Relaxed structures from a DFT study of interstitial H at the threading screw (c-type) dislocation in AlN (P63mc)

They can include metastable forms and reference structures, such as a clean host or a free molecule. Learned potentials proposed many of the starting structures, and made any amorphous part.

The defect in the dipole's cell (Al336HN336, charge -2, net moment 1 μB), relaxed in r2SCAN:
673
Lattice="17.0646 -18.8737 2.4891 20.2065 18.8737 -2.4891 0 0 9.9566" pbc="T T T"
N 26.639 11.687 -1.433
N 17.371 11.679 -1.336
N 15.836 14.341 -1.336
N 20.452 11.699 -1.215
N 23.545 11.703 -1.249
N 18.905 14.413 -1.124
N 22.004 14.409 -1.07
Al 14.228 9.894 -1.013
Al 26.664 9.876 -0.893
Al 15.797 7.227 -0.813
Al 25.098 7.2 -0.758
Al 17.346 9.893 -0.764
Al 15.79 12.557 -0.831
N 20.453 17.115 -0.833
Al 20.446 9.895 -0.657
Al 23.551 9.895 -0.7
Al 25.115 12.578 -0.69
Al 18.893 7.197 -0.638
Al 21.999 7.194 -0.617
Al 18.89 12.596 -0.636
Al 22.001 12.59 -0.588
Al 17.341 4.508 -0.539
Al 23.565 4.493 -0.501
Al 17.325 15.291 -0.548
Al 20.446 4.502 -0.445
Al 20.444 15.285 -0.417
Al 18.895 1.813 -0.205
Al 21.997 1.809 -0.182
N 4.923 4.51 -0.12
Al 17.315 -0.876 0.117
Al 20.432 -0.878 0.116
Al 1.815 0.887 0.057
Al 4.904 0.883 0.072
Al 32.862 0.914 0.126
Al 35.991 0.886 0.079
N 32.851 4.526 0.128
N 7.983 4.616 0.094
Al 14.12 -0.92 0.21
Al 23.537 -0.879 0.174
Al 7.942 0.926 0.243
N 9.334 2.077 0.169
N 28.035 -2.049 0.274
Al 26.588 -0.907 0.36
N 9.597 7.206 0.411
Al 15.772 -3.576 0.504
Al 6.457 3.596 0.472
N 11.069 -4.499 0.594
Al 25.081 -3.59 0.585
H 27.54 1.468 0.601
N 11.156 4.506 0.595
N 29.695 4.453 0.622
N 11.152 9.888 0.561
N 29.784 -4.519 0.693
Al 11.06 1.497 0.673
Al 12.667 -3.529 0.824
Al 31.324 3.524 0.784
Al 7.979 6.35 0.811
N 12.706 7.204 0.771
N 28.179 7.184 0.84
Al 26.606 -6.332 0.924
Al 29.699 -1.359 0.884
Al 9.447 3.772 0.883
N 14.255 9.897 0.888
N 7.977 -4.486 1.044
Al 28.098 -3.731 0.999
N 31.484 -1.931 1.038
N 12.866 1.963 1.046
N 26.629 9.877 1.008
N 26.576 4.498 1.102
N 14.274 4.556 1.11
N 15.81 7.212 1.088
N 25.06 7.2 1.138
N 17.356 9.904 1.135
N 15.804 12.603 1.063
Al 11.13 -6.288 1.167
N 9.561 -1.742 1.213
Al 29.77 6.246 1.217
Al 11.116 6.306 1.176
N 20.442 9.902 1.244
N 23.532 9.904 1.2
N 25.089 12.598 1.212
Al 9.568 -8.996 1.294
Al 29.738 -6.294 1.292
N 4.9 -4.473 1.33
N 18.891 7.188 1.262
N 21.979 7.192 1.285
Al 12.67 9.002 1.33
N 18.901 12.615 1.263
N 21.994 12.608 1.312
N 17.349 15.326 1.345
N 17.334 4.477 1.36
N 23.513 4.483 1.401
Al 28.218 8.963 1.437
Al 8.013 -6.306 1.536
Al 9.564 -3.624 1.502
N 6.432 -1.775 1.514
N 20.424 4.48 1.456
Al 14.221 11.696 1.479
N 20.45 15.31 1.481
Al 31.312 -3.644 1.618
N 3.353 -1.767 1.646
N 34.401 -1.733 1.572
N 27.857 1.734 1.58
N 15.758 1.75 1.598
Al 28.134 3.585 1.552
Al 12.7 3.682 1.568
Al 14.232 6.347 1.587
Al 26.644 6.291 1.608
Al 15.783 9.012 1.628
Al 26.65 11.645 1.648
N 18.859 1.772 1.696
N 21.939 1.774 1.721
N 24.96 1.762 1.651
Al 25.097 8.983 1.705
Al 17.333 11.699 1.742
Al 15.754 14.409 1.717
Al 17.33 6.301 1.825
Al 18.888 8.995 1.802
Al 21.994 8.993 1.831
Al 23.549 11.686 1.83
Al 6.467 -3.612 1.902
Al 15.767 3.609 1.931
Al 20.438 6.297 1.924
Al 23.544 6.295 1.865
Al 20.439 11.694 1.861
N 17.298 -0.928 2.012
N 20.416 -0.922 2.018
N 1.809 0.929 1.956
N 4.907 0.931 1.977
N 35.966 0.941 1.971
N 32.762 1.008 2.048
Al 25.083 3.594 1.979
Al 18.874 14.397 1.952
Al 21.995 14.384 2.007
Al 3.354 -3.599 2.056
N 14.092 -0.974 2.131
N 23.521 -0.931 2.085
Al 29.234 0.615 2.147
N 7.946 0.938 2.106
Al 18.877 3.605 2.097
Al 21.984 3.604 2.117
N 26.589 -0.976 2.248
Al 7.886 -0.889 2.213
Al 32.764 -0.904 2.18
Al 10.68 -0.732 2.191
Al 14.129 0.948 2.201
Al 20.435 17.077 2.24
N 18.884 -14.367 2.303
N 18.87 -3.607 2.282
N 21.982 -3.612 2.316
Al 1.796 -0.905 2.345
Al 4.893 -0.911 2.318
Al 35.946 -0.898 2.326
N 15.769 -14.356 2.37
N 15.753 -3.614 2.399
Al 26.388 0.847 2.415
Al 17.308 0.913 2.358
Al 20.411 0.914 2.406
Al 23.477 0.916 2.428
N 10.965 0.986 2.425
N 6.476 3.621 2.378
N 17.327 -11.676 2.49
N 20.434 -11.673 2.476
N 18.879 -8.982 2.518
N 17.321 -6.293 2.497
N 20.43 -6.291 2.457
N 25.089 -3.634 2.49
N 23.525 -11.646 2.607
N 15.773 -8.992 2.619
N 21.982 -8.976 2.563
N 23.541 -6.304 2.567
N 14.213 -11.662 2.654
N 14.211 -6.334 2.687
N 12.639 -3.68 2.73
Al 15.743 -1.765 2.743
Al 18.87 -1.777 2.692
Al 21.978 -1.78 2.729
Al 3.357 1.784 2.65
Al 34.391 1.788 2.696
N 9.553 3.693 2.742
N 31.312 3.704 2.698
N 8.024 6.324 2.711
Al 17.327 -15.287 2.832
Al 20.427 -15.292 2.834
N 25.097 -8.999 2.752
N 26.641 -6.339 2.821
N 29.678 -1.108 2.773
Al 6.437 1.785 2.763
N 12.645 -8.987 2.864
Al 20.43 -4.473 2.94
N 28.169 -3.72 2.867
Al 25.069 -1.796 2.885
Al 14.225 -15.281 2.963
Al 18.881 -12.591 3.013
N 11.079 -11.677 2.954
Al 17.33 -4.474 2.98
Al 23.527 -4.484 3.047
Al 9.494 1.846 3.04
Al 4.91 4.487 2.955
Al 15.78 -12.587 3.098
Al 21.972 -12.585 3.074
Al 17.337 -9.892 3.132
Al 20.429 -9.883 3.108
Al 18.884 -7.179 3.078
Al 21.975 -7.174 3.119
N 11.084 -6.301 3.068
N 11.156 6.276 3.077
N 29.734 6.318 3.115
Al 23.513 -9.869 3.234
N 9.531 -8.989 3.193
Al 15.793 -7.2 3.19
N 29.776 -6.288 3.191
Al 14.245 -4.537 3.179
Al 7.978 4.522 3.226
Al 32.897 4.543 3.174
N 12.706 8.971 3.23
Al 12.673 -12.581 3.325
Al 14.232 -9.886 3.301
Al 25.066 -7.2 3.306
Al 26.595 -4.532 3.338
Al 12.731 -1.959 3.321
Al 28.126 -1.885 3.259
Al 31.329 1.978 3.283
N 28.188 8.993 3.339
N 7.955 -6.33 3.436
N 9.424 -3.726 3.372
N 28.047 3.772 3.434
N 14.263 11.67 3.377
Al 26.631 -9.875 3.489
Al 12.679 -7.203 3.465
N 31.305 -3.522 3.514
N 12.668 3.522 3.466
N 14.246 6.273 3.481
N 26.589 6.352 3.507
Al 9.564 7.194 3.482
N 15.805 8.977 3.526
N 26.633 11.673 3.549
Al 11.119 -9.905 3.593
Al 28.184 -7.184 3.608
N 25.07 9.006 3.605
Al 11.121 9.89 3.641
N 17.369 11.676 3.638
N 15.851 14.359 3.604
Al 11.101 -4.516 3.659
N 29.612 1.456 3.682
Al 11.073 4.497 3.692
Al 29.725 4.516 3.673
N 17.342 6.271 3.724
N 18.901 8.978 3.701
N 21.989 8.99 3.733
N 23.544 11.705 3.73
Al 9.564 -7.217 3.819
Al 29.715 -4.483 3.782
N 6.429 -3.576 3.811
N 10.966 -1.379 3.795
N 15.782 3.565 3.822
N 20.435 6.278 3.824
N 23.521 6.284 3.767
N 20.453 11.695 3.762
N 25.049 3.573 3.884
Al 12.661 7.194 3.861
Al 28.21 7.191 3.915
N 18.915 14.4 3.854
N 22.011 14.408 3.909
N 3.34 -3.57 3.955
N 18.877 3.576 3.995
N 21.969 3.577 4.017
Al 14.224 9.888 3.967
N 7.908 -0.871 4.06
N 32.789 -0.814 4.086
N 14.123 0.867 4.117
Al 26.659 9.871 4.089
Al 15.792 12.57 4.128
N 20.482 17.108 4.141
Al 7.965 -4.6 4.158
Al 9.289 -2.06 4.197
Al 31.032 -1.652 4.246
N 1.798 -0.875 4.244
N 4.885 -0.876 4.217
N 35.955 -0.864 4.218
N 26.522 0.852 4.234
Al 27.95 2.054 4.221
Al 14.196 4.491 4.164
Al 26.588 4.6 4.213
Al 15.774 7.195 4.165
Al 25.084 7.221 4.224
Al 17.338 9.885 4.211
N 17.304 0.879 4.251
N 20.416 0.883 4.305
N 23.505 0.883 4.332
Al 12.465 1.772 4.281
Al 18.883 7.192 4.338
Al 20.442 9.892 4.321
Al 23.547 9.9 4.279
Al 18.892 12.587 4.341
Al 25.115 12.58 4.288
Al 4.898 -4.505 4.408
Al 17.312 4.498 4.436
Al 21.991 7.196 4.363
Al 22.001 12.59 4.39
Al 17.342 15.276 4.425
N 3.395 1.813 4.55
Al 20.431 4.501 4.533
Al 23.541 4.5 4.479
Al 6.433 -1.811 4.649
N 15.807 -1.82 4.638
N 18.893 -1.806 4.591
N 22.002 -1.808 4.63
Al 34.336 -1.778 4.609
Al 15.707 1.806 4.617
N 34.484 1.853 4.584
Al 20.454 15.281 4.557
N 17.326 -15.251 4.731
N 20.434 -15.259 4.734
Al 3.344 -1.807 4.729
N 6.527 1.809 4.664
N 20.444 -4.493 4.841
N 25.132 -1.808 4.787
Al 18.86 1.812 4.768
Al 21.973 1.815 4.81
Al 25.073 1.814 4.795
N 14.214 -15.233 4.856
N 18.885 -12.571 4.913
N 17.336 -4.5 4.879
N 23.562 -4.5 4.949
N 9.707 1.854 4.898
N 4.948 4.501 4.858
N 15.773 -12.561 4.997
N 21.99 -12.569 4.975
N 17.336 -9.886 5.031
N 20.44 -9.879 5.009
N 18.889 -7.188 4.979
N 21.996 -7.185 5.02
Al 1.829 0.889 5.032
Al 36.007 0.898 5.036
Al 17.317 -17.083 5.133
N 23.541 -9.878 5.133
N 15.794 -7.218 5.088
N 14.27 -4.609 5.074
N 28.223 -1.914 5.117
Al 17.351 -0.878 5.085
Al 20.448 -0.878 5.097
Al 4.941 0.88 5.061
N 31.581 2.099 5.13
N 8.062 4.514 5.116
N 32.926 4.643 5.067
N 12.663 -12.519 5.213
N 14.218 -9.864 5.199
N 25.101 -7.212 5.204
N 26.66 -4.55 5.229
N 12.914 -2.071 5.155
Al 14.307 -0.924 5.237
Al 23.56 -0.873 5.165
Al 8.135 0.92 5.171
Al 32.974 0.935 5.158
Al 18.879 -14.39 5.382
N 26.664 -9.892 5.388
N 12.653 -7.198 5.366
Al 18.895 -3.572 5.361
Al 21.999 -3.57 5.396
Al 26.724 -0.862 5.355
N 9.61 7.194 5.379
Al 15.777 -14.387 5.452
N 11.094 -9.876 5.492
N 28.227 -7.21 5.507
Al 20.439 -6.269 5.536
Al 15.796 -3.592 5.465
Al 6.482 3.579 5.467
N 11.153 9.879 5.539
Al 17.337 -11.69 5.569
Al 20.43 -11.683 5.554
Al 18.888 -8.98 5.595
Al 21.979 -8.971 5.644
Al 17.345 -6.28 5.572
Al 23.54 -6.271 5.648
N 11.091 -4.499 5.559
Al 25.106 -3.565 5.576
Al 11.183 -1.502 5.649
Al 29.882 1.328 5.586
N 11.179 4.501 5.586
N 29.732 4.562 5.553
Al 14.237 -11.668 5.726
Al 23.514 -11.67 5.695
Al 15.8 -8.997 5.698
N 9.538 -7.197 5.72
N 29.801 -4.518 5.678
Al 25.079 -8.988 5.832
Al 14.27 -6.346 5.779
Al 9.582 3.526 5.804
Al 31.412 3.812 5.806
Al 8.019 6.294 5.782
N 12.702 7.19 5.757
N 28.175 7.217 5.819
Al 12.678 -8.994 5.94
Al 26.631 -6.302 5.9
Al 12.8 -3.771 5.86
Al 28.18 -3.573 5.935
N 14.257 9.88 5.865
Al 11.117 -11.682 6.03
N 9.376 -1.961 6.01
N 14.264 4.487 6.046
N 26.636 9.906 5.989
N 15.837 12.548 6.03
Al 11.128 -6.305 6.131
N 7.967 -4.551 6.063
N 28.124 1.924 6.058
N 26.571 4.557 6.085
N 15.805 7.189 6.06
N 25.064 7.22 6.12
N 17.363 9.879 6.11
N 31.467 -1.825 6.229
N 12.684 1.74 6.214
Al 11.113 6.286 6.166
Al 29.772 6.307 6.213
N 18.896 7.181 6.239
N 20.447 9.897 6.222
N 23.535 9.912 6.179
N 18.912 12.601 6.243
N 25.1 12.611 6.188
Al 9.569 -8.999 6.269
Al 29.736 -6.287 6.274
N 4.902 -4.468 6.308
N 17.339 4.479 6.339
N 21.985 7.19 6.263
Al 12.672 8.99 6.309
N 22.002 12.609 6.29
N 17.373 15.302 6.336
N 20.438 4.476 6.434
N 23.533 4.475 6.379
Al 28.22 8.989 6.422
Al 14.232 11.677 6.449
Al 8.009 -6.345 6.538
Al 9.543 -3.684 6.528
Al 31.329 -3.638 6.543
N 34.477 -1.771 6.511
N 6.482 -1.747 6.546
N 15.815 1.778 6.521
Al 12.68 3.622 6.502
Al 28.188 3.674 6.54
Al 14.228 6.303 6.541
N 20.467 15.307 6.458
N 3.375 -1.765 6.63
Al 26.647 6.322 6.619
Al 15.784 8.993 6.601
Al 26.672 11.683 6.628
N 18.893 1.774 6.668
N 22.002 1.772 6.707
N 25.155 1.754 6.687
Al 25.102 9.002 6.688
Al 17.352 11.666 6.72
Al 15.822 14.307 6.719
Al 30.097 -0.804 6.835
Al 17.333 6.299 6.803
Al 23.554 6.294 6.842
Al 18.895 8.985 6.78
Al 22.001 8.992 6.81
Al 20.45 11.689 6.84
Al 23.56 11.694 6.807
Al 6.474 -3.607 6.88
N 1.851 0.928 6.932
N 36.052 0.939 6.939
Al 15.777 3.613 6.908
Al 20.445 6.294 6.902
Al 18.9 14.383 6.931
N 17.355 -17.049 7.029
Al 3.361 -3.597 7.037
N 17.346 -0.926 6.991
N 20.452 -0.92 6.997
N 4.958 0.932 6.956
N 33.08 0.941 7.013
Al 25.127 3.609 6.977
Al 22.012 14.384 6.986
N 14.3 -0.939 7.103
N 23.577 -0.923 7.059
N 8.159 0.976 7.091
Al 18.889 3.606 7.072
Al 22.004 3.603 7.102
Al 8.112 -0.948 7.157
Al 32.968 -0.893 7.163
Al 11.582 0.71 7.189
Al 14.368 0.887 7.216
Al 20.469 17.073 7.221
N 18.896 -14.367 7.282
N 18.889 -3.605 7.262
N 22.002 -3.604 7.295
Al 1.821 -0.905 7.323
Al 4.934 -0.909 7.3
N 26.788 -0.928 7.261
Al 35.993 -0.901 7.293
Al 17.357 0.916 7.333
N 15.785 -14.35 7.352
N 20.441 -6.29 7.436
N 15.777 -3.616 7.372
N 11.271 -1.005 7.415
Al 20.456 0.916 7.383
Al 23.594 0.923 7.404
N 30.156 0.949 7.412
N 6.499 3.618 7.362
N 17.338 -11.672 7.468
N 20.446 -11.677 7.455
N 18.888 -8.982 7.496
N 21.994 -8.981 7.543
N 17.333 -6.293 7.473
N 23.554 -6.293 7.547
N 25.124 -3.602 7.47
Al 26.867 1.019 7.455
N 23.551 -11.676 7.591
N 14.236 -11.626 7.626
N 15.784 -8.979 7.598
Al 3.392 1.785 7.625
N 25.104 -9.001 7.729
N 14.228 -6.318 7.679
N 12.696 -3.695 7.72
Al 18.903 -1.774 7.674
Al 22.018 -1.769 7.707
Al 6.512 1.768 7.698
Al 34.537 1.8 7.71
N 9.611 3.679 7.709
N 31.364 3.775 7.66
N 8.038 6.335 7.673
Al 17.338 -15.286 7.811
Al 20.442 -15.293 7.811
N 12.651 -8.97 7.841
N 26.657 -6.335 7.793
N 28.228 -3.682 7.835
Al 15.816 -1.781 7.764
Al 25.157 -1.734 7.834
Al 31.607 1.942 7.776
Al 14.231 -15.264 7.93
N 11.091 -11.644 7.935
Al 20.447 -4.47 7.918
Al 4.924 4.481 7.937
Al 18.889 -12.591 7.991
N 11.088 -6.274 8.033
Al 17.347 -4.477 7.955
Al 23.553 -4.464 8.023
Al 12.756 -1.852 8.029
Al 15.788 -12.577 8.07
Al 21.985 -12.593 8.056
Al 17.343 -9.888 8.111
Al 20.437 -9.884 8.087
Al 18.893 -7.178 8.057
Al 21.988 -7.173 8.096
N 11.16 6.3 8.067
N 29.753 6.318 8.111
Al 23.527 -9.885 8.21
N 9.534 -8.964 8.171
Al 15.805 -7.192 8.176
N 29.776 -6.312 8.174
Al 14.275 -4.519 8.206
Al 8.006 4.537 8.155
Al 32.923 4.557 8.191
N 12.708 8.984 8.208
Al 12.709 -12.513 8.31
Al 14.244 -9.862 8.281
Al 25.077 -7.197 8.279
Al 26.627 -4.523 8.279
Al 9.524 1.957 8.294
N 28.142 3.729 8.348
N 28.189 8.99 8.32
N 14.265 11.672 8.349
Al 12.684 -7.187 8.438
N 7.994 -6.269 8.433
N 31.413 -3.723 8.43
N 9.576 -3.525 8.426
Al 28.158 -1.922 8.383
N 12.82 3.725 8.37
N 14.286 6.33 8.441
Al 26.633 -9.888 8.466
N 26.602 6.319 8.509
Al 9.566 7.2 8.465
N 15.816 8.996 8.502
Al 11.123 -9.877 8.574
Al 28.184 -7.195 8.59
N 29.891 -1.251 8.645
N 25.077 9.001 8.585
Al 11.12 9.889 8.619
Al 11.172 -4.499 8.657
Al 29.754 -4.513 8.749
Al 11.144 4.516 8.653
Al 29.742 4.478 8.657
N 17.354 6.281 8.706
N 23.527 6.279 8.741
N 18.906 8.981 8.682
N 21.992 8.989 8.711
Al 9.58 -7.192 8.811
N 6.46 -3.561 8.772
N 11.285 1.368 8.782
N 15.812 3.578 8.818
N 20.442 6.279 8.802
Al 12.677 7.21 8.827
N 3.36 -3.569 8.936
N 25.07 3.562 8.867
Al 28.217 7.175 8.895
N 32.957 -0.855 9.029
N 18.896 3.577 8.971
N 21.983 3.577 8.998
Al 8.045 -4.491 9.118
N 8.121 -0.865 9.072
N 14.341 0.869 9.062
Al 31.511 -2.007 9.161
Al 9.782 -1.77 9.23
N 1.825 -0.876 9.222
N 4.941 -0.875 9.194
N 36.002 -0.869 9.196
N 17.358 0.88 9.231
Al 12.959 2.057 9.192
Al 26.692 4.489 9.157
Al 14.276 4.598 9.163
Al 29.936 0.671 9.26
N 26.633 0.773 9.33
N 20.436 0.881 9.279
N 23.522 0.87 9.289
Al 4.928 -4.492 9.384
N 3.368 1.815 9.524
Al 6.537 -1.804 9.567
N 18.867 -1.805 9.574
N 21.981 -1.811 9.606
Al 34.429 -1.795 9.628
N 6.447 1.825 9.593
N 34.445 1.83 9.611
N 20.451 -15.258 9.711
N 17.345 -15.249 9.713
N 25.072 -1.851 9.729
Al 3.382 -1.805 9.701
N 15.73 -1.804 9.665
Al 15.812 1.812 9.658
Al 25.136 1.774 9.701
N 31.363 1.876 9.674
N 14.239 -15.23 9.837
N 20.43 -4.493 9.819
N 18.889 -12.567 9.891
N 17.311 -4.491 9.857
N 23.541 -4.512 9.923
N 12.55 -1.853 9.887
N 15.781 -12.55 9.971
N 21.995 -12.574 9.955
N 17.331 -9.875 10.011
N 20.437 -9.879 9.987
N 18.878 -7.183 9.958
N 21.986 -7.188 9.995
Al 17.367 -17.082 10.114
N 23.537 -9.881 10.107
N 15.77 -7.185 10.073
N 14.192 -4.509 10.096
N 12.685 -12.508 10.209
N 14.219 -9.852 10.18
N 25.086 -7.227 10.177
N 26.616 -4.602 10.175
N 12.64 -7.185 10.336
Al 18.88 -3.571 10.338
Al 15.795 -14.373 10.425
Al 18.893 -14.386 10.36
N 26.662 -9.89 10.367
Al 21.986 -3.573 10.371
Al 17.341 -11.682 10.546
Al 20.434 -11.683 10.532
N 11.096 -9.868 10.472
N 28.219 -7.212 10.491
Al 20.432 -6.269 10.513
Al 18.885 -8.976 10.574
Al 21.976 -8.972 10.619
Al 17.334 -6.271 10.554
Al 23.529 -6.28 10.622
Al 14.251 -11.655 10.714
Al 23.52 -11.671 10.665
Al 15.792 -8.976 10.678
N 9.54 -7.188 10.708
Al 25.071 -8.996 10.808
Al 14.23 -6.291 10.752
Al 12.677 -8.981 10.919
Al 11.125 -11.676 11.012
N 17.336 -17.053 12.014
